1. Ni4Fe3 (space group Immm): r2SCAN meta-GGA u_rms(Fe) along a at 298 K 0.074 Å, Fe rms displacement from equilibrium along b, ⟨u_b²⟩^(1/2), at 298 K 0.069 Å, rms vibrational amplitude of iron in the c direction at 298 K 0.068 Å, u_rms(Ni) along a at 298 K 0.070 Å, Ni rms displacement from equilibrium along b, ⟨u_b²⟩^(1/2), at 298 K 0.073 Å, rms vibrational amplitude of nickel in the c direction at 298 K 0.067 Å
2. Ba3B2S6 (space group C2/c): r²SCAN+rVV10 u_rms(S) along a at 298 K 0.120 Å, S rms displacement from equilibrium along b, ⟨u_b²⟩^(1/2), at 298 K 0.104 Å, rms vibrational amplitude of sulfur in the c direction at 298 K 0.111 Å
3. AlGaO3 (space group Pna2_1): r2SCAN meta-GGA u_rms(O) along a at 298 K 0.066 Å, O rms displacement from equilibrium along b, ⟨u_b²⟩^(1/2), at 298 K 0.071 Å, rms vibrational amplitude of oxygen in the c direction at 298 K 0.072 Å
4. florenskyite (FeTiP): r2SCAN meta-GGA u_rms(P) along a at 298 K 0.062 Å, P rms displacement from equilibrium along b, ⟨u_b²⟩^(1/2), at 298 K 0.060 Å, rms vibrational amplitude of phosphorus in the c direction at 298 K 0.066 Å
5. MgBaO2 (space group Cmcm): r2SCAN meta-GGA u_rms(Ba) along a at 298 K 0.076 Å, Ba rms displacement from equilibrium along b, ⟨u_b²⟩^(1/2), at 298 K 0.084 Å, rms vibrational amplitude of barium in the c direction at 298 K 0.101 Å, u_rms(Mg) along a at 298 K 0.080 Å, Mg rms displacement from equilibrium along b, ⟨u_b²⟩^(1/2), at 298 K 0.073 Å, rms vibrational amplitude of magnesium in the c direction at 298 K 0.074 Å
6. Pd2Gd2O5 (space group P4_2/m): r2SCAN meta-GGA rms vibrational amplitude of gadolinium in the c direction at 298 K 0.072 Å, r.m.s. amplitude of thermal vibration of Gd transverse to the c-axis at T = 298 K 0.071 Å, rms vibrational amplitude of palladium in the c direction at 298 K 0.058 Å, r.m.s. amplitude of thermal vibration of Pd transverse to the c-axis at T = 298 K 0.064 Å, rms vibrational amplitude of oxygen in the c direction at 298 K 0.073 Å, r.m.s. amplitude of thermal vibration of O transverse to the c-axis at T = 298 K 0.079 Å
7. In5CoTm (space group P4/mmm): r2SCAN meta-GGA rms vibrational amplitude of thulium in the c direction at 298 K 0.084 Å, r.m.s. amplitude of thermal vibration of Tm transverse to the c-axis at T = 298 K 0.080 Å, rms vibrational amplitude of cobalt in the c direction at 298 K 0.097 Å, r.m.s. amplitude of thermal vibration of Co transverse to the c-axis at T = 298 K 0.081 Å, rms vibrational amplitude of indium in the c direction at 298 K 0.090 Å, r.m.s. amplitude of thermal vibration of In transverse to the c-axis at T = 298 K 0.094 Å
8. Bi2SbSe3 (space group P-3m1): r²SCAN+rVV10 rms vibrational amplitude of bismuth in the c direction at 298 K 0.133 Å, r.m.s. amplitude of thermal vibration of Bi transverse to the c-axis at T = 298 K 0.103 Å, rms vibrational amplitude of antimony in the c direction at 298 K 0.164 Å, r.m.s. amplitude of thermal vibration of Sb transverse to the c-axis at T = 298 K 0.116 Å, rms vibrational amplitude of selenium in the c direction at 298 K 0.118 Å, r.m.s. amplitude of thermal vibration of Se transverse to the c-axis at T = 298 K 0.100 Å
9. Tb2CoS2O14Te2 (space group P-1): r²SCAN+U u_rms(Tb) along a at 298 K 0.083 Å, Tb rms displacement from equilibrium along b, ⟨u_b²⟩^(1/2), at 298 K 0.078 Å, rms vibrational amplitude of terbium in the c direction at 298 K 0.080 Å, u_rms(Co) along a at 298 K 0.083 Å, Co rms displacement from equilibrium along b, ⟨u_b²⟩^(1/2), at 298 K 0.088 Å, rms vibrational amplitude of cobalt in the c direction at 298 K 0.080 Å
10. ordered AlSb0.5P0.5 (space group P-4m2): r²SCAN+rVV10 rms vibrational amplitude of aluminum in the c direction at 298 K 0.095 Å, r.m.s. amplitude of thermal vibration of Al transverse to the c-axis at T = 298 K 0.095 Å, rms vibrational amplitude of antimony in the c direction at 298 K 0.088 Å, r.m.s. amplitude of thermal vibration of Sb transverse to the c-axis at T = 298 K 0.092 Å, rms vibrational amplitude of phosphorus in the c direction at 298 K 0.090 Å, r.m.s. amplitude of thermal vibration of P transverse to the c-axis at T = 298 K 0.088 Å
11. Pb2BaBrF5 (space group P4/nmm): r2SCAN meta-GGA rms vibrational amplitude of barium in the c direction at 298 K 0.107 Å, r.m.s. amplitude of thermal vibration of Ba transverse to the c-axis at T = 298 K 0.116 Å, rms vibrational amplitude of lead in the c direction at 298 K 0.106 Å, r.m.s. amplitude of thermal vibration of Pb transverse to the c-axis at T = 298 K 0.107 Å, rms vibrational amplitude of bromine in the c direction at 298 K 0.163 Å, r.m.s. amplitude of thermal vibration of Br transverse to the c-axis at T = 298 K 0.151 Å
12. RbHB2P2O9 (space group P2_1/c): r2SCAN meta-GGA u_rms(B) along a at 298 K 0.076 Å, B rms displacement from equilibrium along b, ⟨u_b²⟩^(1/2), at 298 K 0.090 Å, rms vibrational amplitude of boron in the c direction at 298 K 0.095 Å, u_rms(P) along a at 298 K 0.082 Å, P rms displacement from equilibrium along b, ⟨u_b²⟩^(1/2), at 298 K 0.082 Å, rms vibrational amplitude of phosphorus in the c direction at 298 K 0.088 Å
13. Ba2SrFe2O6 (space group I4/mmm): r²SCAN+U rms vibrational amplitude of oxygen in the c direction at 298 K 0.090 Å, r.m.s. amplitude of thermal vibration of O transverse to the c-axis at T = 298 K 0.083 Å
14. Sr6CdHfB6O18 (space group R-3): r2SCAN meta-GGA rms vibrational amplitude of boron in the c direction at 298 K 0.081 Å, r.m.s. amplitude of thermal vibration of B transverse to the c-axis at T = 298 K 0.082 Å, rms vibrational amplitude of oxygen in the c direction at 298 K 0.093 Å, r.m.s. amplitude of thermal vibration of O transverse to the c-axis at T = 298 K 0.100 Å
15. Ag3(AsO4)2 (space group P21/c): r2SCAN meta-GGA u_rms(O) along a at 298 K 0.110 Å, O rms displacement from equilibrium along b, ⟨u_b²⟩^(1/2), at 298 K 0.124 Å, rms vibrational amplitude of oxygen in the c direction at 298 K 0.131 Å
16. ErS2 (space group P2_1/c): r2SCAN meta-GGA u_rms(Er) along a at 298 K 0.083 Å, Er rms displacement from equilibrium along b, ⟨u_b²⟩^(1/2), at 298 K 0.080 Å, rms vibrational amplitude of erbium in the c direction at 298 K 0.083 Å, u_rms(S) along a at 298 K 0.081 Å, S rms displacement from equilibrium along b, ⟨u_b²⟩^(1/2), at 298 K 0.088 Å, rms vibrational amplitude of sulfur in the c direction at 298 K 0.083 Å